DFT results

According to transition-state theory on optB88-vdW//r²SCAN+rVV10, the reaction Ru(C6H6)(chd) → Ru(chd)* + C6H6* (Ru(C6H6)(chd) = (benzene)(1,3-cyclohexadiene)ruthenium) at a full inhibitor layer of butanethiol (bound by BuSH → C4H9S* + ½ H2; 5.7 per nm²), less one molecule per cell, on bare Ru(0001) (1.57 nm² cell, gas at 10 Pa) (remark: not checked against measurements; a structure isn't fully relaxed; an upper limit; from a constrained structure, not a true saddle; the true top may be higher; with estimated vibrations) has a lg(k/s⁻¹) for the reaction starting from the adsorbed state, 250 °C of -6.0. At the transition-state theory on HSE06-D3(BJ)//r²SCAN+rVV10 level, the reaction Mo(CO)6 → MoC6O6(NH2)* (in which the surface's Si-N bond parts, with what it took from the surface in brackets) at a full inhibitor layer of CF3COOH (bound by CF3COOH + NH2* → C2O2F3* + NH3; 3.4 per nm²) on amorphous Si3N4 with 4.3×10¹⁴ cm⁻² NH2 and 4.3×10¹⁴ cm⁻² NH (1.16 nm² cell, gas at 10 Pa) (remark: not checked against measurements; its edge-sharing tetrahedra may be unusually reactive; one patch of a glass that a learned potential made; the slab has a lower form; with estimated vibrations) shows a lg(k/s⁻¹) for the reaction starting from the adsorbed state, 250 °C of -9.8. At the transition-state theory on HSE06-D3(BJ)//r²SCAN+rVV10 level, the reaction O-[C4H12NSi]* + HfCp(NMe2)3 → O-Hf(C5H5)(NMe2)2* + [C4H12NSi]NMe2 (HfCp(NMe2)3 = (cyclopentadienyl)tris(dimethylamido)hafnium) at a full inhibitor layer of bis(dimethylamino)dimethylsilane (bound by SiMe2(NMe2)2 + H* → SiC4H12N* + C2H7N; 2.1 per nm²) on amorphous SiO2 with 4.1 OH/nm² (1.45 nm² cell, gas at 10 Pa) (remark: not checked against measurements; an unconfirmed saddle; one patch of a glass that a learned potential made; the slab has a lower form; with estimated vibrations) shows a lg(k/s⁻¹) for the reaction starting from the adsorbed state, 250 °C of -16.1. According to transition-state theory on optB88-vdW//r²SCAN+rVV10, the reaction MoOF4 → MoOF3* + F* at a full inhibitor layer of aniline (bound by aniline + OH* → C6H6N* + H2O; 4.5 per nm²) on amorphous Al2O3 with 7.2 OH/nm² (1.11 nm² cell, gas at 10 Pa) (remark: not checked against measurements; from a constrained structure, not a true saddle; one patch of a glass that a learned potential made; the slab has a lower form; the top may be a constrained point on the way into the layer; with estimated vibrations) has a lg(k/s⁻¹) for the reaction starting from the adsorbed state, 400 °C of 2.7. According to transition-state theory on ωB97M-V//r²SCAN+rVV10, the reaction HfCl4 → HfCl3* + Cl* at a full inhibitor layer of iodoethane (bound by EtI → C2H5* + I*; 1.7 per nm²), less one molecule per cell, on amorphous HfO2 with 6.7 OH/nm² (1.19 nm² cell, gas at 10 Pa) (remark: not checked against measurements; one patch of a glass that a learned potential made; with estimated vibrations) has a lg(k/s⁻¹) for the reaction starting from the adsorbed state, 250 °C of -1.9. At the transition-state theory on rev-vdW-DF2//r²SCAN+rVV10 level, the reaction Hf(NMe2)4 → Hf(NMe2)3* + NMe2* (Hf(NMe2)4 = tetrakis(dimethylamido)hafnium) at a full inhibitor layer of C6H6 (bound by C6H6 → C6H5* + ½ H2; 2.7 per nm²) on clean W(110) (1.48 nm² cell, gas at 10 Pa) (remark: not checked against measurements; from a constrained structure, not a true saddle; the inhibitors move aside, over an unknown barrier; with estimated vibrations) shows a lg(k/s⁻¹) for the reaction starting from the adsorbed state, 250 °C of -20.1.